First-principles data

According to PBEsol on HSE06 geometries, Tc at the Sn position in tetragonal rutile SnO₂ (charge +1, spin 1, about C2h symmetry, nucleus: Sn with 6 O at 2.05 to 2.13 Å, 3.74 Å from the atom with the most spin, mean of 2 alike) (remark: the isotropic part lacks core polarization) has an isotropic ¹¹⁹Sn hyperfine coupling constant A_iso of -56.4 MHz and an anisotropic ¹¹⁹Sn hyperfine coupling constant b (A∥ = a + 2b) of -2.95 MHz.
According to r2SCAN on HSE06 geometries, Sn at the As position in GaAs (charge 0, spin 1/2, about C1 symmetry, nucleus: Sn with 4 Ga at 2.54 to 2.65 Å, part of the defect and with the most spin) (remark: probably depends on the cell's size; sensitive to the k-mesh; rough, as it's sensitive to the k-mesh; the isotropic part lacks core polarization) has an isotropic ¹¹⁹Sn hyperfine coupling constant A_iso of 228 MHz and an anisotropic ¹¹⁹Sn hyperfine coupling constant b (A∥ = a + 2b) of -206 MHz.